First-principles data

According to r2SCAN+U, Cu2Mn3V(PO4)6 (space group P1) has an energy above the hull (EAH) of 62 meV atom⁻¹ and a density ρ of 3.56 g/cc.